We ran PBEsol at r²SCAN's lattice on the S–B complex (S_Si–B_Si) in silicon (charge +1, C3v symmetry, local vibrational mode: the only one, 2-fold degenerate) and found that its harmonic wavenumber (64-site cell, one k-point) is 692 cm-1. When the band of the Si-H stretch of SiH bonded to two C and Si (one mode per cell) at the reacting site after the step CH3(g) + H* → CH4(g) (at a surface Si atom) on H-covered 3C-SiC(001)-2×1 (in-plane cell area of 1.5 nm²) is calculated with rev-vdW-DF2 (remark: the product may have lower forms), the harmonic wavenumber is 2096 cm-1. When the band of the N-H stretch of hydrogen-bonded NH bonded to three Ga (6 modes per cell) on GaN(10-10), with one F on each top Ga and one H on each top N (in-plane cell area of 1.0 nm²) is calculated with r²SCAN+rVV10, the harmonic wavenumber (intensity-weighted mean) is 3362 cm-1 and the harmonic wavenumber with D in place of H is 2456 cm-1. When gaseous S(O)H⁻ (singlet, anion of: hydridooxosulfur) is calculated with ωB97X-D3(BJ), the harmonic wavenumber (mode 1 of 3 in ascending order) is 890 cm-1, the harmonic wavenumber (mode 2 of 3 in ascending order) is 1020 cm-1 and the harmonic wavenumber (mode 3 of 3 in ascending order) is 2408 cm-1.